An O atom (bonded to 3 In and 1 Zn; 2.78 Å from the defect) at an O vacancy holding one H (charge -1; as H on metal; the missing O was bonded to 3 In; nearest metals In at 1.9 Å, In at 2.0 Å, In at 2.2 Å, Zn at 3.0 Å and In at 3.1 Å) in amorphous InGaZnO4 was studied in r²SCAN (remark: such values missed their lab check; a learned potential made the glass; it may ionize in a larger cell; metals trap two of the electrons, and in HSE06 such forms are almost never as stable as charge +1; the sign means little, as η is near 1), where its C_Q (e²qQ/h) of ¹⁷O equals -1.80 MHz and its η_Q equals 0.98.
Within optB88-vdW//r2SCAN+rVV10, the reaction [C2H5O]* + MoF6 → F* + [C2H5O]MoF5 at a full inhibitor layer of ethanol (bound by EtOH + OH* → C2H5O* + H2O; 3.4 per nm²), less one molecule per cell, on a-SiO2 with a surface OH coverage of 4.1 per nm² (cell footprint 1.45 nm²) (remark: not checked against measurements; one patch of a glass that a learned potential made; the slab has a lower form) is found to have a TS energy relative to separated reactants of 0.83 eV, an E_a from the adsorbed state of 1.26 eV, a ΔE_rxn (separated reactants → adsorbed products) of -0.97 eV and a reaction energy from the separated reactants to the separated products of -0.41 eV.